First-principles data

## delta-chromium metal, Al in dilute solid solution
r2SCAN results
misfit volume of substitutional aluminum on the chromium sublattice: 1.9 Å³